DFT results

Calculations on rhombohedral CuMgO2 (R-3m) with DFT-LDA (remark: doubtful: it includes the strain energy of another functional's geometry) yield an E_form of -1.81 eV per atom.
Calculations on orthorhombic Ga4NPAs2 (Pmm2) with DFT-LDA (remark: doubtful: it includes the strain energy of another functional's geometry) yield an E_form of 0.21 eV per atom.
With optB88-vdW, we obtain for tetragonal MoWO5 (I4mm) an E_form of -2.07 eV per atom.
With GGA-PBEsol, we obtain for tetragonal Ti2La2O5Se (P4/mmm) an E_form of -2.90 eV per atom.